Simulation summary

When a free-standing (011) film of 8 cation layers cut from monoclinic (P21/c) Hf0.5Zr0.5O2 (Hf and Zr in alternate planes, 1×2 cell, bare) is calculated with r²SCAN+rVV10 (remark: this method missed its lab check), the Δd_1,2/d_bulk (cation layers counted from the surface, average of both surfaces) is -17.4 %, the Δd_2,3/d_bulk (cation layers counted from the surface, average of both surfaces) is 6.1 %, the Δd_3,4/d_bulk (cation layers counted from the surface, average of both surfaces) is -3.5 % and the Δd_4,5/d_bulk (cation layers counted from the surface, average of both surfaces) is 1.7 %.
We ran r²SCAN+rVV10 on a slab model of the orthorhombic Pca21 ZrO₂ (011) surface (free-standing, 6 cation layers) (polar axis c, with 1 × (F⁻ added on the positive face and O replaced by F on the negative face) per 38 Å² cell) (remark: not checked against measurements) and found that its relative change in interlayer spacing from the bulk value for cation layers 1 and 2 (layer 1 at the positive face of the polarisation) is -22.2 %, its relative change in interlayer spacing from the bulk value for cation layers 2 and 3 (layer 1 at the positive face of the polarisation) is 11.3 %, its relative change in interlayer spacing from the bulk value for cation layers 3 and 4 (layer 1 at the positive face of the polarisation) is -4.0 %, its relative change in interlayer spacing from the bulk value for cation layers 4 and 5 (layer 1 at the positive face of the polarisation) is 6.1 % and its relative change in interlayer spacing from the bulk value for cation layers 5 and 6 (layer 1 at the positive face of the polarisation) is -10.5 %.
When a substrate-free film comprising 5 (111) cation planes of the cubic HfO₂ crystal (P4̄3m) (with 2 × (O replaced by 2 F) on each face per 44 Å² cell) is calculated with r²SCAN+rVV10 (remark: not checked against measurements; the film left that phase as it relaxed, and what it became depends on the search), the Δd_1,2/d_bulk (cation layers counted from the surface, average of both surfaces) is 6.5 % and the Δd_2,3/d_bulk (cation layers counted from the surface, average of both surfaces) is 6.5 %.